Simulation summary

Calculations on Hf3Ti2Si3B [P63/mcm] with r2SCAN (remark: the magnetic order is undecided) yield a highest magnetic moment on any atom of 0.18 μ_B, a μ$_{0M}$ of 0.00 T, a Fermi-level spin polarization magnitude of 0.00 % and an energy by which FM order is favored over the best competing order of -2 meV per magnetic atom. Calculations on the (001) facet of NaCu$_{5}$V$_{2}$S$_{8}$ [P-42m] with r2SCAN (remark: may be polar) yield a surface energy γ of 0.3 J/m2. With r2SCAN, we obtain for the (111) surface of C49 TiSi2 [Cmcm] a surface energy γ of 1.7 J/m2. Calculations on the (102) surface of Mg2HgCdS4 [I-42m] with r2SCAN yield a surface energy γ of 0.5 J/m2. With rev-vdW-DF2, we obtain for As3Se2 [R-3m] a total magnetic moment per atom of 0.0 μ_B/atom. With r2SCAN, we obtain for Ag2SiTe3 [Cc] a G of 14 GPa and a Young's modulus of 38 GPa. Calculations on the (13-2) facet of Sc$_{3}$B$_{3}$N [C2/m] with PBEsol yield a surface energy γ of 2.0 J/m2. With HSE06, we obtain for Ag$_{2}$ZnSiTe$_{4}$ [Pc] a computed min. direct gap of 1.64 eV.